{"formula": "gas-phase reaction NbCp(CO)4 → Nb(CO)4 + Cp", "xc": "RPBE//PBE0-D3(BJ)", "remark": "not checked against measurements", "reaction enthalpy at 298 K [kJ/mol]": 371.5}
{"formula": "reaction In(CH3)3(g) + SiH4(g) → In(SiH3)(CH3)2(g) + CH4(g)", "xc": "PW6B95-D3(BJ)//ωB97X-D3(BJ)", "remark": "not checked against measurements", "reaction enthalpy at 298 K [kJ/mol]": -54.1}
{"formula": "the gas-phase reaction MoOCl4 + NH3 → MoOCl3(NH2) + HCl", "xc": "PBE0-D3(BJ)", "remark": "not checked against measurements", "reaction enthalpy at 298 K [kJ/mol]": 25.9, "reaction entropy at 298 K and 1 bar [J/(mol K)]": 16}
{"formula": "gas-phase reaction Al(CH2CHCH2)(C2H5)2 → Al(CH2CHCH2)(C2H5) + C2H5", "xc": "r²SCAN-D4//PBE0-D3(BJ)", "remark": "not checked against measurements", "reaction enthalpy at 298 K [kJ/mol]": 272.3}
{"formula": "gas-phase reaction WO2F → WOF + O", "xc": "RPBE//PBE0-D3(BJ)", "remark": "not checked against measurements", "reaction enthalpy at 298 K [kJ/mol]": 700.0}
{"formula": "gas-phase abstraction Ru(C2H5)Cp(CO)2 + OH → Ru(CH3CH)Cp(CO)2 + H2O", "xc": "r²SCAN-D4//ωB97X-D3(BJ)", "remark": "the same calculation in ωB97M-V missed its lab check on transition metals' reaction enthalpies", "reaction enthalpy at 298 K [kJ/mol]": -96.0}
{"formula": "gas-phase reaction Al(NEtMe)3 + HF → AlF(NEtMe)2 + HNEtMe", "xc": "CCSD(T)//PBE0-D3(BJ)", "remark": "not checked against measurements", "reaction enthalpy at 298 K [kJ/mol]": -107.1}
{"formula": "gas-phase reaction TiCp2Me2 + H2 → TiCpHMe2 + CpH", "xc": "ωB97M(2)//PBE0-D3(BJ)", "remark": "not checked against measurements", "reaction enthalpy at 298 K [kJ/mol]": 189.2}